formula; theory; remark; result
I4/mmm Ca4P2O(110) on I-42d CuGaS2(101); r2SCAN+rVV10; -; "ideal work of separation 1.14 J m⁻²; minimum atom–atom distance between film and substrate 2.13 angstrom; interface dipole Δ -2.29 eV"
film of Ho2O2Se(0001) on SnSe2(0001); r2SCAN+rVV10; -; "ideal work of separation 0.522 J m⁻²; minimum atom–atom distance between film and substrate 3.14 angstrom; interface dipole Δ -0.514 eV"
two-layer LuCl(OH)2 (bulk space group 62); r2SCAN+rVV10; -; "W_sep 0.787 J m⁻²; shear stiffness Ks 50.2 GPa/nm; vdW gap between facing atomic planes 0.919 angstrom"
Cmc21 Zn2PN3(100) on Pca21 HfO2(210); r2SCAN+rVV10; -; "ideal work of separation 1.72 J m⁻²; minimum atom–atom distance between film and substrate 1.94 angstrom; interface dipole Δ 0.199 eV"
film of Cu(100) on Nd2O2Te(103); r2SCAN+rVV10; this method failed a lab check: work of separation; ideal work of separation 1.29 J m⁻²
film of LaMg(110) on MgSiAs2(110), fit 2; r2SCAN+rVV10; this method failed a lab check: work of separation; ideal work of separation 1.86 J m⁻²
film of V(110) on TiAl(101); r2SCAN+rVV10; -; "ideal work of separation 4.61 J m⁻²; minimum atom–atom distance between film and substrate 2.59 angstrom; contact potential difference Φ(film) − Φ(substrate) 0.537 eV"
Fm-3m Ir2P(111) on P-3m1 HfSe2(0001); r2SCAN+rVV10; this method failed a lab check: work of separation; ideal work of separation 1.37 J m⁻²
film of HoTe(100) on InTe(100); r2SCAN+rVV10; -; "ideal work of separation 1.54 J m⁻²; minimum atom–atom distance between film and substrate 3.11 angstrom; contact potential difference Φ(film) − Φ(substrate) -1.24 eV"
film of La2O2S(0001) on cubic GeTe(111); r2SCAN+rVV10; -; "ideal work of separation 0.754 J m⁻²; minimum atom–atom distance between film and substrate 1.92 angstrom; interface dipole Δ -1.70 eV"
film of Ti2InN(0001) on Li2CeN2(0001); r2SCAN+rVV10; this method failed a lab check: work of separation; ideal work of separation 0.745 J m⁻²
TiAl(101) on top of HfO2(111) (baddeleyite type); r2SCAN+rVV10; this method failed a lab check: a work of adhesion's change between two substrates; "ideal work of separation 1.63 J m⁻²; work of adhesion (lesser of the work of separation and twice the metal surface energy) 1.63 J m⁻²; contact angle (CA) 102 degrees"